At the DFT (r2SCAN) level, Sr2Ca3Pt2 [C2/m] shows a wavelength of the reflectance dip of 400 nm and a reflectance at the dip minimum of 29 %.